When a Si dangling bond (backed by three Si, a centre of the Pb family) near the interface of Si4O5N2 on Si(001) (0.9 Å into the Si from interface 1, total charge +1, reaction: among the atoms of Si-H + H in a bond of the channel, a step that breaks Si-H and Si-H and forms Si-Si and H-H) is calculated with DFT (r2SCAN) (remark: one path at one site in one model; a more direct path may be much lower; a lower spin state wasn't relaxed; the same calculation in HSE06 missed its lab check), the energy of the transition state relative to the neutral dangling bond alone, H2 in the gas and a hole at the valence edge of Si is 0.85 eV.